{"compound": "LuBa2H3O2", "space_group": "Cccm", "method": "r2SCAN", "calculated band gap [eV]": 3.5}
{"compound": "CrSi11O25", "space_group": "C2", "method": "HSE06", "calculated band gap [eV]": 4.2}
{"compound": "KBaRhMoO6", "space_group": "F-43m", "method": "TASK", "calculated band gap [eV]": 0.8}
{"compound": "AcSi3", "space_group": "R-3m", "method": "r2SCAN", "shear modulus [GPa]": 35, "Young's modulus [GPa]": 91}
{"compound": "CuAsS2 (001) surface", "space_group": "Pnma", "method": "r²SCAN+rVV10", "ionization energy [eV]": 4.7}
{"compound": "NiSi3P4", "space_group": "I-42m", "method": "the study of doping limits (r²SCAN, against HSE06's band edges)", "p-type doping limit above the valence-band top [eV]": -0.93, "n-type doping limit below the conduction-band bottom [eV]": -0.24}
{"compound": "CsNi12CuZn9As2", "space_group": "P4/mmm", "method": "a learned potential, on a structure that the potential relaxed and DFT didn't", "volume by a learned potential, on a structure that it relaxed and DFT didn't [Å³ per atom]": 13.72, "formation energy by a learned potential, on a structure that it relaxed and DFT didn't [eV per atom]": -0.282, "energy above rivals by a learned potential, on a structure that it relaxed and DFT didn't [meV per atom]": 18}
{"compound": "Hf2Na2As2O", "space_group": "I4/mmm", "method": "r2SCAN", "bulk modulus [GPa]": 69}